DFT results

crystal	symmetry	system	method	remark	result
vapor-phase elimination of atomic Br from SBr2 to give SBr	-	-	r2SCAN-D4//ωB97X-D3(BJ)	not checked against measurements	bond dissociation energy at 0 K 2.10 eV
gas-phase reaction Al(CH3CH(CH2)CH3)2(MeCp) → Al(CH3CH(CH2)CH3)2 + MeCp	-	-	ωB97M-V//PBE0-D3(BJ)	not checked against measurements	reaction enthalpy at 298 K 347.0 kJ/mol
Σ37 (743)[-111] symmetric tilt grain boundary in fcc Al	-	-	r2SCAN meta-GGA	not checked against measurements	separation energy 1.55 J/m²
polar Pca2₁ ZrO2 containing Dy on 6.25% of cation sites together with compensating O-site vacancies on 1.56% of O sites	-	stress-free cell, one SQS of composition Zr30Dy2O63, uniform +P to -P reversal, polar ↔ spacer layers	r2SCAN+rVV10	this method missed its lab check; real films switch at far lower fields	theoretical intrinsic coercivity from the steepest slope of the polarization-reversal path, forward 7.4 MV/cm; intrinsic E_c from the steepest slope of the path (backward) 5.6 MV/cm
a free-standing (100) film of 6 cation layers cut from rutile (P42/mnm) SnO2	-	in-plane lattice relaxed, with areas as cut, bare	r2SCAN+rVV10	not checked against measurements	effective coordination number (ECoN) of cation layer 1, counted from the surface (average of the two surfaces) 4.9; effective coordination number (ECoN) of cation layer 2, counted from the surface (average of the two surfaces) 6.0; effective coordination number (ECoN) of cation layer 3, counted from the surface (average of the two surfaces) 6.0
reaction Ru(PhEt)(chd)* → Ru(cyclo[CH2CHCHCHCHCH])(PhEt)* + H* on Ru(0001) precovered with 7.5 NH per nm²	-	1.59 nm² cell, PhEt: ethylbenzene, chd: 1,3-cyclohexadiene	optB88-vdW//rev-vdW-DF2	the same calculation in rev-vdW-DF2 missed its lab check on clean surfaces' barriers; it binds differently on the clean surface	ΔΔE_TS (covered − clean, each vs. gas phase) 0.53 eV
the reaction CHCHCHCHCC* → CCHCHCHCC* + H* on Cu(111)	-	-	RPBE//rev-vdW-DF2	-	activation barrier relative to the adsorbed reactant 0.78 eV
amorphous In-Zn oxide (In:Zn = 1:5)	-	12 O atoms (those within 4 Å of the defect) at an O vacancy (charge +2; the missing O was bonded to 3 In and 2 Zn; nearest metals In at 2.5 Å, In at 2.5 Å, Zn at 2.5 Å, In at 2.6 Å and Zn at 2.7 Å)	r2SCAN meta-GGA	not checked against measurements; a learned potential made the glass; without the cell's charged background, about 0.2 eV higher per unit of positive charge	average initial-state O 1s core-level binding energy shift relative to the same atoms in the defect-free structure 0.28 eV
aqueous cleavage of the Hf-O bond of Hf(OH)3-OY(OH)2(H2O) (a cluster model of doped or mixed HfO2) by HF2⁻	-	3 additional explicit waters, etchant concentration 1 mol/L, via initial coordination of the entering group to the metal	LC-ωPBE-D3(BJ)/SMD//B3LYP-D4	this method missed its lab check; includes the metal's uptake of water; the metal may hold too few waters; forms with a further bridge, which can be much lower, were left out	Gibbs energy change ΔG for forming the prereaction complex from the separated reactants at 25 °C -94.7 kJ/mol; G_rel of the 1st TS (forming Hf–F bond, 25 °C, zero at separated reactants) -64.9 kJ/mol; free energy of intermediate 1 (bond not yet cleaved, new ligand other than water bound to the metal) at 25 °C with respect to the separated reactants -145.3 kJ/mol; ΔG of TS2 vs. separated reactants (H transfer, 25 °C) -109.3 kJ/mol; G(INT2) − G(separated reactants) at 25 °C (bond intact, new non-aqua ligand on the metal) -112.7 kJ/mol; Gibbs free energy change from the separated reactants to the product complex at 25 °C -155.3 kJ/mol
gas-phase reaction WI2 → WI + I	-	-	a collision-limit estimate on ωB97M-V//PBE0-D3(BJ)	not checked against measurements	upper-bound log10 k(p→∞) at 200 °C, with k in s⁻¹ -16.9; upper-bound log10 k(p→∞) at 300 °C, with k in s⁻¹ -11.2; upper-bound log10 k(p→∞) at 400 °C, with k in s⁻¹ -7.3
the aqueous conversion of [Ta(H3SiO4)2(OH)3(H2O)] (distorted octahedral, singlet, ligand bound by 2 O, protonated at O ×6) to [Ta(H3SiO4)2(OH)3] (trigonal bipyramidal, singlet, ligand bound by 2 O, protonated at O ×6)	-	balanced by liquid water; ligand, in any protonation state: silicate	PBE0-D3(BJ)/SMD//B3LYP-D4 with no outer waters	not checked against measurements	standard Gibbs free energy change at 25 °C 17.8 kJ/mol
InGaZnO4 (indium gallium zinc oxide)	P2/m, no. 10	Os dopant on a Ga site (OsGa), Ga and Zn ordered in rows, charge +2, spin 1/2, about Cs symmetry, nucleus: Os with 5 O at 1.82 to 2.06 Å, part of the defect and with the most spin	DD-PBE0 on HSE06 geometries	transition-metal guests' couplings missed their lab check; much of the isotropic part may be the PAW potential's error; the PAW potential made test molecules' isotropic parts too large; the orbital term is left out, and may be large; the isotropic part lacks core polarization	isotropic hyperfine parameter a of ¹⁸⁹Os -361 MHz
free-standing slab model of the (011) surface of polar orthorhombic Pmn2_1 HfO2 containing 2 cation layers	-	Miller indices based on a 3.4 × 5.1 × 3.8 Å unit cell, unpassivated, surfaces named according to the polarization before relaxation	PBEsol on r2SCAN+rVV10 geometries	not checked against measurements; the film left that phase as it relaxed, and what it became depends on the search	surface excess energy per unit area relative to the parent crystal, averaged over both sides 1.034 J/m²; total energy relative to the bulk m-phase (P21/c) 815.9 meV per cation; vacuum level offset ΔE_vac (positive polar face minus negative polar face) 0.00 eV
HfBr(ads) on HfSi(210) (Si-term., b < c < a)	-	-	rev-vdW-DF2	this method missed its lab check	formation energy referenced to solid Hf and gas-phase HBr and H2 -1.33 eV
tantalum–platinum neutral-atom pair in isolation	-	lowest-energy state found, zero impact parameter, as a function of c.m. collision energy	scalar-relativistic LDA	not checked against measurements	minimum interatomic separation R_min in a collision at 300 eV 0.990 Å; minimum interatomic separation R_min in a collision at 1000 eV 0.765 Å; minimum interatomic separation R_min in a collision at 3000 eV 0.581 Å
OH adsorbed on Mo(110) precovered with 1.7 PhEt per nm²	-	1.75 nm² cell, PhEt: ethylbenzene	r2SCAN+rVV10//rev-vdW-DF2	the same calculation in rev-vdW-DF2 missed its lab check on clean surfaces; the search may have missed a lower arrangement of the layer	formation energy w.r.t. H2O(g) + H2(g) -1.36 eV